Crystal; Space group; System; Functional; Remark; Result
S at the fcc Cu Σ13 (510)[001] symmetric tilt boundary; -; solute at the Cu site with the most free volume, 1 atom per 0.98 nm²; r2SCAN; this method missed its lab check; energy change on moving the solute from a substitutional site in bulk Cu to the segregation site -0.60 eV
dissociative ionization of gaseous Y(SiH3)Cl2 by electron impact to give YCl2 + SiH3⁺ + 2 e⁻; -; -; r²SCAN-D4//ωB97X-D3(BJ); not checked against measurements; 0 K thermochemical threshold energy 10.64 eV
a Si dangling bond (backed by two Si and one Ge) near the interface of nitrided SiO2 on Si0.75Ge0.25(110) strained to Si; -; 0.7 Å into the Si0.75Ge0.25 from interface 1; HSE06; "one site in one model; one charge is only metastable; this method failed its lab check on Si and SiC"; "defect transition level above the valence band of Si0.75Ge0.25 for charge +1 → 0, without lattice relaxation after the transition 0.14 eV; E_rel (q: +1 → 0, after the vertical transition) 0.25 eV; defect transition level above the valence band of Si0.75Ge0.25 for charge 0 → +1, without lattice relaxation after the transition -0.24 eV; E_rel (q: 0 → +1, after the vertical transition) 0.13 eV; configuration-coordinate difference ΔQ between the +1 and 0 charge states 2.4 amu^½ Å"
gas-phase dissociative ionization e⁻ + Sn(O)Me2 → SnMe2 + O⁺ + 2 e⁻; -; -; CCSD(T)//ωB97X-D3(BJ); not checked against measurements; 0 K thermochemical threshold energy 17.22 eV
CdTe; F-43m; sodium interstitial at an intrinsic-type stacking fault with (111) fault plane, defect charge of +1; r2SCAN; not checked against measurements; minimum segregation energy over sites in the planar fault, for the side of the polar fault on which the defect has the lower energy, negative if bound to the fault -0.162 eV
regular Ga atom (as a self-trapping site) near the interface of amorphous SiO2 on amorphous InGaZnO4 (model 2); -; d = 4.2 Å from interface 1 into a-InGaZnO4, local coordination 4 × O; HSE06; one site in one model; total spin magnetisation in charge state 0 0.00 μB
gaseous AlMe2(NSi2H6); -; name: (disilylamido)dimethylaluminium; CCSD(T)//ωB97X-D3(BJ); not checked against measurements; "adiabatic ionization potential 8.95 eV; electron affinity (adiabatic) 0.29 eV; first VDE of the corresponding monoanion 1.23 eV"
InGaZnO4; P2/m; tin–oxygen complex (Sn_{In}–O_{i}), Ga and Zn ordered in rows, charge +1, C1 symmetry, atom: the defect's O, with 1 O, 1 Ga and 1 In as neighbours; r2SCAN; the structure may be metastable in r2SCAN; "Einstein frequency along the stiffest axis (all other atoms fixed) 723 cm-1; Einstein wavenumber along the intermediate principal axis (all other atoms fixed) 586 cm-1; ν̃_E (softest axis, all other atoms fixed) 198 cm-1"
initially bare α-Al2O3(0001), after replacing 7.3 O per nm² by 2 Cl each; -; reaction O(surface) + 2 HCl(g) → 2 Cl(surface) + H2O(g), 1.37 nm² cell; HSE06//r²SCAN+rVV10; "not checked against measurements; a rebuilt layer, which a real surface needn't reach"; "mean energy of reaction for building up this coverage from zero -0.35 eV; incremental reaction energy, averaged from 5.1 per nm² up to this coverage 0.58 eV"
polar Pca2₁ Hf0.5Zr0.5O2 containing Ca on 3.12% of cation sites together with compensating O-site vacancies on 1.56% of O sites; -; (001) growth plane, +3% biaxial strain, disorder represented by a single quasi-random Zr16Hf15CaO63 supercell; r²SCAN+rVV10; -; "mean BEC of Ca 2.52 e; mean BEC of Hf 5.22 e; mean BEC of Zr 5.29 e; mean BEC of O -2.63 e"
SiI3(ads) → SiI2(ads) + I(ads) on TiSi(210) (Si termination, b < c < a setting); -; -; r²SCAN+rVV10//rev-vdW-DF2; "not checked against measurements; an adsorbate has partly split; a bond is so stretched that an adsorbate may be little more than its pieces"; energy of reaction with all species adsorbed separately -0.46 eV
SiH2N(C(CH3)(NCH(CH3)2))(CH(CH3)2) adsorbed on the Co(0001) surface; -; -; r²SCAN+rVV10//rev-vdW-DF2; the same calculation in rev-vdW-DF2 missed its lab check; formation energy w.r.t. CH4(g) + NH3(g) + SiH4(g) + H2(g) 4.84 eV
all-amorphous ZrO2-on-SiO2 stack; -; "O atom (bonded to 2 Si at 1.70 to 1.71 Å and 1 Zr at 2.36 Å; 1.4 Å into the amorphous SiO2 from the interface) in a stack"; HSE06; one small model of the interface; oxygen partial atomic charge (IAO scheme, ground state) -0.89 e
(2×1)-reconstructed Si(100) surface with one H per dimer atom, of which 3.4 per nm² are then replaced with Cl; -; recoil ejection of SiCl from the surface, SiCl recoiling as a unit along the outward normal, bound to the surface by 3 Si–Si bonds, its Si initially 1.96 Å below the uppermost atom, 1.18 nm² supercell at 0 K; RPBE on r²SCAN geometries; the same calculation in r2SCAN missed its lab check on differences between elements' cohesive energies; energy to remove a neutral SiCl fragment to infinity without any relaxation 5.49 eV
gaseous Mo(OH)3⁺; -; triplet, cation of: trihydroxomolybdenum; ωB97X-D3(BJ); a ground state's spin is unsure; "Hirshfeld partial charge on molybdenum 1.09 e; minimum Hirshfeld charge of any OH ligand -0.06 e; most positive Hirshfeld fragment charge of a hydroxo (OH) ligand -0.02 e; Hirshfeld N_α − N_β for the Mo atom 1.81; minimum Hirshfeld spin population ρ_s of an individual OH ligand 0.03; highest net Hirshfeld spin carried by any one hydroxo (OH) group 0.13"
La2Zn17; R-3m; r2SCAN-optimized geometry; LAK + Boltzmann transport with a constant relaxation time; the same calculation in r2SCAN missed its lab check on Hall coefficients for a constant mean free path; "low-field ordinary Hall constant at 295 K for a field applied along the a direction (positive if hole-like) 0.278 ×10⁻¹⁰ m³/C; ordinary weak-field Hall coefficient at 295 K with the field along the c axis (negative for electron-like carriers) 4.16 ×10⁻¹⁰ m³/C; ordinary ⟨R_H⟩ (295 K, B → 0, orientation average) 1.57 ×10⁻¹⁰ m³/C"
amorphous HfO2 with 6.7 OH per nm²; -; intact adsorbed HfCp(NMe2)3, coverage 0.84 per nm²; r²SCAN on r²SCAN+rVV10 geometries; "one small patch, and a learned potential made the glass; at best metastable, as a reacted form is lower; a bond of the surface opens"; change in the vacuum energy level from the adsorbate-free to the adsorbate-covered surface -0.22 eV
Mo in place of one Si atom 0.5 Å below the Si-terminated tetragonal WSi2(112) surface; -; -; RPBE on rescaled rev-vdW-DF2 geometries; the same calculation in rev-vdW-DF2 missed its lab check on pure metals; "ΔE_sub (Mo from Mo(s), Si to Si(s)) 1.31 eV; segregation energy relative to the equivalent site 4.4 Å below the surface (negative if this site is favored) -0.69 eV"
gaseous ZnMe(hfac)⁺; -; doublet, cation of: (hexafluoroacetylacetonato)(methyl)zinc; ωB97X-D3(BJ); -; "zinc–carbon distance (centre to ligand) 1.926 Å; smallest zinc–oxygen internuclear separation (central atom to ligand) 2.105 Å; center-to-ligand d_max(Zn–O) 2.114 Å; smallest C–Zn–O valence angle 138 °; maximum C–Zn–O valence angle 140 °; θ_O-Zn-O 82 °"
Au single atom on a free-standing 1H-MoSe2 monolayer with a single O-for-Se substitution in the top Se layer; -; -; HSE06+rVV10 on r²SCAN+rVV10 geometries; the same calculation in r2SCAN+rVV10 missed its lab check; "adsorption energy at the most stable site, relative to the isolated atom (positive = bound) 0.85 eV; E_TS (through-sheet penetration, free atom = 0) 2.22 eV; most favorable site energy, adatom on the perfect sheet as reference 0.03 eV; transition-state energy of through-layer migration, adatom on the pristine layer as reference 3.10 eV"
reaction MoH2Cp2* → MoHCp2* + H* on Si-terminated hexagonal MoSi2(10-11); -; -; r²SCAN+rVV10//rev-vdW-DF2; the same calculation in rev-vdW-DF2 missed its lab check; "energy barrier for the surface reaction from the adsorbed initial state 0.14 eV; E_a,app (from the gas-phase reactant) -1.19 eV"
gaseous MnI3; -; name: manganese triiodide; r²SCAN-D4//ωB97X-D3(BJ); "not checked against measurements; lacks the spin-orbit correction"; vertical ionization potential 8.77 eV
pair of neutral Ne and Al atoms in vacuum; -; collision: head-on, energy: CM frame, electronic state: lowest found; scalar-relativistic CCSD(T); not checked against measurements; "distance of closest approach at 1000 eV 0.3344 Å; distance of closest approach at 3000 eV 0.2022 Å"
a-In-Zn-O (In:Zn = 1:5) containing an O_i defect; -; at a site where it rests at charge 0 as a peroxide ion, with O bonded to In at 2.16 Å, In at 2.21 Å, and O bonded to Zn at 1.97 Å, Zn at 2.00 Å; r2SCAN; "a learned potential made the glass; not checked against measurements, and a related check on crystals missed; the RPA puts such levels lower in energy; one site in one model"; charge-state transition level (0/−2) under the CBM 0.62 eV
ligand redistribution Ga(CH3)3(g) + SiCl4(g) → Ga(CH3)2Cl(g) + SiCl3CH3(g); -; -; PW6B95-D3(BJ)//ωB97X-D3(BJ); not checked against measurements; H(TS) − H(separated reactants) at 298 K on the singlet (S = 0) surface 96.5 kJ mol⁻¹
hydroxylated wurtzite ZnO(0001), with 5.6 bridging OH per nm²; -; reaction O-H* + Zr(NMe2)4 → O-Zr(NMe2)3* + HNMe2 (first ligand exchange), 1.08 nm² cell; HSE06-D3(BJ)//r²SCAN+rVV10; "not checked against measurements; other bonds change too; the polar slab has an unscreened field"; "energy of reaction between isolated reactants and isolated products -3.18 eV; reaction energy ΔE, separated reactants → adsorbed products (before desorption) -3.50 eV; desorption energy of the volatile product 0.32 eV"
gaseous Si(nBu)F3⁻; -; doublet, anion of: butyltrifluorosilane; ωB97X-D3(BJ); the ion is at best metastable; "silicon–carbon distance (centre to ligand) 1.909 Å; smallest silicon–fluorine internuclear separation (central atom to ligand) 1.653 Å; center-to-ligand d_max(Si–F) 1.713 Å; smallest C–Si–F valence angle 96 °; maximum C–Si–F valence angle 105 °; minimum F-Si-F angle 93 °"
aqueous-phase reaction C7H6N2 = C7H5N2⁻ + H⁺; -; ligand, in any protonation state: benzimidazole; ωB97M-V/C-PCM//B3LYP-D4 with no outer waters and a literature proton hydration energy; the same calculation in ωB97M-V/SMD missed its lab check; acid dissociation constant (pKa) at 25 °C 16.0
a-SiOCN (11 at.% H, Si40O40N18C10H14 supercell); -; reaction Si-O + H2O → Si-OH + H-O of one molecule with one Si-O bond, at one 1.66 Å bond picked as typical, with the attacked Si bonded to 2 O, 1 N and 1 C, and the leaving O to 2 Si at an angle of 120° to the bond, in the product; r²SCAN+rVV10; "the glass is a bond-switching model; the attacked bond doesn't fully break"; "partial charge of the attacked silicon from Bader analysis 3.11 e; partial charge (Bader) on the leaving O -1.50 e; Bader effective charge of the O atom originating from the molecule -1.45 e; q_Bader(transferred H) 0.66 e"
initially bare anatase TiO2(101), after adsorbing 7.8 HCl per nm²; -; 1.16 nm² cell; r²SCAN+rVV10; from a provisional projection; "initial-state average ICOHP of the back bonds to Ti left unbroken, for surface O that gains 1 added H neighbours -5.92 eV; post-modification mean ICOHP of surviving back bonds to Ti at surface O bonded to 1 added H -3.85 eV"
gaseous Ru(EtCp)Me(CO); -; name: carbonyl(ethylcyclopentadienyl)(methyl)ruthenium; ωB97M-V//ωB97X-D3(BJ); not checked against measurements; "vertical ionization potential 7.49 eV; adiabatic ionization potential 7.06 eV; vertical electron affinity (VEA) 0.80 eV; electron affinity (adiabatic) 1.27 eV; first VDE of the corresponding monoanion 1.64 eV"
OH-covered Cu2O(100) (5.6 bridging OH per nm²), a model for native Cu oxide; -; "reaction Ru(EtCp)2 → C14H17Ru* + H* (by C-H scission, and then H2O leaves to the gas; Ru(EtCp)2 = bis(ethylcyclopentadienyl)ruthenium) at a full inhibitor layer of acetylacetone (enol) (bound by Hacac + OH* → C5H7O2* + H2O; 2.8 per nm²), less one molecule per cell,, cell footprint 1.43 nm²"; r²SCAN+rVV10; -; "Bader net atomic charge of the reacting Cu at the saddle point 0.57 e; Bader net atomic charge of the reacting O at the saddle point -1.19 e; Bader net atomic charge of the reacting C at the saddle point -0.42 e; Bader net atomic charge of the reacting H at the saddle point 0.41 e"